| formula | symmetry | method | result |
|---|---|---|---|
| YCo₃Ga₂ | Cmmm, No. 65 | DFT (r2SCAN) | Y 4d electron count per atom (filled states) 2.2; normalized first moment of the occupied Y 4d projected density of states about EF -2.25 eV; Co 3d electron count per atom (filled states) 7.8; normalized first moment of the occupied Co 3d projected density of states about EF -1.98 eV; Ga 4s electron count per atom (filled states) 1.2; normalized first moment of the occupied Ga 4s projected density of states about EF -7.07 eV |
| Tl₂ScInO₆ | R3, No. 146 | hybrid DFT (HSE06) | calculated smallest direct gap 2.10 eV; calculated Eg (with SOC) 2.08 eV; calculated Eg^dir (with SOC) 2.08 eV |